DFT results

* MoOs6 (space group P63/m): r2SCAN net moment 0.00 μB/atom
* Nb2N (space group Pbcn): r2SCAN net moment 0.00 μB/atom